Computed values

| compound | space group | theory | net spin moment [μ_B/atom] |
|---|---|---|---|
| Ca9Sn3O | P4/mmm | r2SCAN meta-GGA | 0.00 |